InGaZnO4 (amorphous), O atom (bonded to 1 Ga and 2 Zn; to 1 In, 1 Ga and 2 Zn without the defect; 2.76 Å from the defect) at interstitial H (charge -1; as a hydroxyl; nearest metals Zn at 2.3 Å, Ga at 2.5 Å, Zn at 2.8 Å, Ga at 2.9 Å and Ga at 3.2 Å) by r2SCAN meta-GGA (remark: not checked against measurements; a learned potential made the glass; it may ionize in a larger cell; metals trap two of the electrons, and in HSE06 such forms are almost never as stable as charge +1; includes a lasting rearrangement of the glass; without the cell's charged background, about 0.2 eV higher per unit of positive charge; with the core hole its sign may differ) -> initial-state O 1s binding energy relative to the average for oxygen in the defect-free film -0.22 eV, initial-state chemical shift of the O 1s XPS binding energy from the same atom's defect-free value -0.56 eV